First-principles data

r²SCAN+rVV10 predicts that H on As's site in Al4Sb3As [P-43m] (an ordered alloy) has a Q<sub>Bader</sub>(H), q = +2 of -0.75 e, a Q<sub>Bader</sub>(H), q = 0 of -0.82 e, a Q<sub>Bader</sub>(H), q = -1 of -0.84 e and a Q<sub>Bader</sub>(H), q = -2 of -0.84 e.

rev-vdW-DF2 predicts that the elementary step AlH<sub>2</sub>(CH<sub>3</sub>)* → AlH<sub>2</sub>* + CH<sub>3</sub>* over Al/Cu-terminated η2-CuAl(001) with lattice axes ordered b < c < a (remark: this method missed its lab check) has a forward barrier E<sub>a</sub>,fwd, referenced to the adsorbed reactant of 0.77 eV and a transition-state energy referenced to the vapor-phase reactant of -1.45 eV.

HSE06 predicts that substitutional C adjacent to substitutional N in α-germanium (at the measured lattice, charge 0, spin 1/2, about C3v symmetry, nucleus: Ge with 4 Ge at 2.45 Å, 5.78 Å from the atom with the most spin, mean of 3 alike) (remark: the isotropic part lacks core polarization) has a smallest-magnitude principal value of the ⁷³Ge hyperfine tensor of -2.05 MHz, a principal HFCC A(⁷³Ge), intermediate in magnitude of -2.30 MHz and a principal ⁷³Ge HFCC of greatest magnitude of -4.93 MHz.

LAK + Landauer transport gives Ti at the (114)[1-10] Σ9 STGB of fcc Rh (substitutional at Rh site, 3.26 solute atoms/nm²) (remark: the same calculation in r2SCAN missed its lab check on pure metals' clean boundaries; may not be converged) a segregation-induced change in GB specific resistance of 0.138 fΩ m², an area-specific resistance of 0.537 fΩ m², a mean reflection coefficient for electrons of 56.2 % and a Landauer conductance per unit area of 1.047 ×10¹⁵ S/m².

rev-vdW-DF2 with spin-orbit coupling gives 4L GaS (AbbA/CaaC/AbbA/BccB) (anion positions in capital letters, lowest atomic plane first) (remark: not checked against measurements) a ⟨φ⟩_2 − ⟨φ⟩_1 (layer averages of the electrostatic potential at the atoms, numbered from the lowest layer) of 22.8 mV, a ⟨φ⟩_3 − ⟨φ⟩_2 (layer averages of the electrostatic potential at the atoms, numbered from the lowest layer) of -16.1 mV and a ⟨φ⟩_4 − ⟨φ⟩_3 (layer averages of the electrostatic potential at the atoms, numbered from the lowest layer) of -22.7 mV.

PBEsol ΔSCF on r²SCAN+rVV10 geometries predicts that a surface O atom (bonded to 4 Hf; 2.8 Å below the adsorbate-free surface's top heavy atom) beside reacted SiH(NMe2)3 (split into C4H13N2Si (on Hf and O) and C2H6N (on Hf)) on pristine monoclinic HfO<sub>2</sub>(001) (coverage = 0.95/nm2) (remark: its lab check passed, but had no case like this; the surface is metastable, as it has a lower form; other products may be lower) has an O 1s binding energy (referenced to the vacuum level of the adsorbate-free surface, calibrated to one measured line) of 536.20 eV and a ΔBE(O 1s) vs. the substrate peak of 0.02 eV.

HSE06 predicts that a Ge dopant on an Al site adjacent to a Si dopant on an Al site in sapphire (aluminium oxide) (charge +1, spin 1/2, about C1 symmetry, nucleus: O with 3 Al at 1.84 to 1.94 Å and 1 Ge at 2.14 Å, 2.14 Å from the atom with the most spin) (remark: this charge is never the stable one) has a ¹⁷O principal hyperfine coupling constant (smallest in magnitude) of -57.6 MHz, an oxygen-17 hyperfine interaction tensor eigenvalue with the middle absolute value of -57.7 MHz, a principal component of A(¹⁷O) with the largest absolute value of -95.9 MHz and a core spin-polarisation contribution to A<sub>iso</sub>(¹⁷O) of 9.44 MHz.

r²SCAN+rVV10 predicts that the etch step (*Si)2(*SiH)SiBr + HBr(g) → (*Si)(*SiH)SiBr2 + *SiH (HBr breaking the Si-Si back bond) on H-Si(100) surface (2×1, 1 H on each dimer atom) (simulation box with 1.18 nm² in-plane area) has a d(Si–Br) of the new bond in the product of 2.26 Å and a d(Si–H) of the new bond in the product of 1.50 Å.